Simulation summary

| Crystal | System | Functional | Absorption coefficient at 193 nm on HSE06's bands [per μm] | Electronic permittivity by independent particles on HSE06's bands | Abbe number on HSE06's bands | experimental value |
|---|---|---|---|---|---|---|
| zincblende MgSe | wavelength: 193 | HSE06 with independent particles | 116.46 | 4.25 | 18.8 | MgSe (rock-salt, Fm-3m): electronic permittivity = 5.95 |